First-principles data

PET-OMat-S (machine-learned potential) predicts that ordered Ba0.5Sr0.5ZnSn (P-3m1) has a volume of 30.4 Å3/atom. r2SCAN predicts that FePSe (P2_1/c) (uniaxially strained by -0.75% along [001]) (remark: doubtful: the gap is so narrow that the bands may be inverted) has an average electron effective mass of 1.71 mₑ. r2SCAN+D3(BJ) predicts that C18H4F4N4S4 (P-1) (remark: doubtful) has an average electron effective mass of 2.43 mₑ. r2SCAN predicts that La3RuSn (Pm-3m) has a ΔHf of -0.58 eV/atom. r2SCAN+rVV10 gives the lead selenide Pb2Se3 (R-3c) a volume of 30.4 Å3/atom. LDA gives the rhodium cobalt carbide RhCo3C (Pm-3m) a D(E) averaged from about 0.2 eV below to about 0.2 eV above EF of 1.621 states/eV per atom, a spin polarization near EF of -29.98 % and a highest spin moment of any atom of 1.164 Bohr magnetons. PBEsol predicts that the indium aluminum phosphide In5AlP6 (Pm) (+1.5% biaxial strain parallel to (010)) has a volume of 25.0 Å3/atom. OFR2 gives the Ru-Ir compound RuIr3 (Pm-3m) a D(E) averaged from about 0.2 eV below to about 0.2 eV above EF of 0.945 states/eV per atom and a Fermi velocity averaged over the Fermi surface of 6.607 10⁵ m/s. r2SCAN predicts that the calcium zinc antimonide Ca2ZnSb2 (C2/m) (+2% biaxial strain parallel to (010)) has an a-axis length of 12.52 Å, a lattice constant b of 4.336 Å, a c-axis length of 12.05 Å, a theoretical density of 4.577 g cm⁻³, an average nearest-neighbor distance of 2.887 Å and a minimum first-shell distance around Zn of 2.677 Å. rSCAN gives Zr6GeSb2 (P-62m) (P-62m order with 42% unlike pairs) (remark: doubtful: it includes the strain energy of another functional's geometry) a ΔHf of -0.73 eV/atom. r2SCAN gives LaY2Fe9 (R-3m) a net spin moment of 1.55 μB per atom. r2SCAN+D3(BJ) predicts that C22H25Br2NO2S2Ge (P-1) has a reciprocal of the direction-averaged inverse hole effective mass of 3.523 mₑ.